Calculated properties

According to HSE06, a (010) thin film of MnB4 (thickness ≈ 11 Å) (remark: doubtful) has a work function of 5.8 eV.
At the PBEsol level, orthorhombic Zn5NiSc6(0 1 0) surface (Cmmm) (13.9 Å thick) shows a work function of 3.8 eV.
At the r2SCAN level, monoclinic TiZr2HfN4(0 1 0) surface (C2/m) (4.7 Å thick) shows a work function of 3.2 eV.
At the PBEsol level, tetragonal AlMg2Ca3(1 1 0) surface (P4/mmm) (8.1 Å thick) shows a work function of 3.2 eV.
According to r2SCAN, trigonal Ag2Pt(10-11) surface (P-3m1) (6.9 Å thick) has a work function of 4.6 eV.
At the HSE06 level, orthorhombic Hf3P(0 1 0) surface (Cmcm) (10.2 Å thick) shows a work function of 4.0 eV.
At the rev-vdW-DF2 level, tetragonal WTiN(1 1 0) surface (I4_1md) (4.5 Å thick) shows a work function of 3.9 eV.
According to PBEsol, the (10-10) surface of BaPt2In (P63/mmc) (8.0 Å film) has a work function of 3.7 eV.
At the r2SCAN+SOC level, the (001) surface of CoCrP2 (P21/m) (5.8 Å film) shows a work function of 5.3 eV.
According to HSE06, a (110) film of BaSrIn (about 14 Å thick, with Ca for the outermost Ba) has a work function of 2.8 eV.
According to r2SCAN+D3(BJ)-ATM, trigonal Ga2Rh2Ge(10-10) surface (P-3m1) (7.2 Å thick) has a work function of 4.6 eV.
According to PBEsol, monoclinic Zn2Mg(0 0 1) surface (C2/c) (7.2 Å thick) has a work function of 3.8 eV.